Calculations on ordered Ba0.25Sr0.75S (110) (#123) (thickness t = 12.2 Å) with r2SCAN+D3(BJ) yield an E_vac − E_VBM of 4.5 eV.
Calculations on CuSi2Zr (100) (#129) (thickness t = 3.7 Å) with DFT-LDA yield a work function Φ of 4.9 eV.